First-principles data

* amorphous InGaZnO4 (cooled at 3 K/ps), O atom (bonded to 1 In, 1 Ga and 1 Zn; 3.04 Å from the defect) at an O vacancy (charge 0; the missing O was bonded to 1 In, 1 Ga and 2 Zn; nearest metals Ga at 1.6 Å, Zn at 1.9 Å, Zn at 2.5 Å, In at 2.5 Å and Ga at 3.5 Å): HSE06 on r2SCAN geometries (remark: such values missed their lab check; a learned potential made the glass) electric quadrupole coupling constant C_Q of the O-17 nucleus 5.87 MHz